{"formula": "Cu4LaP2", "sg": "No. 166", "xc": "r2SCAN", "wavelength at the reflectance minimum [nm]": 440, "R_min at the reflectivity dip [%]": 41}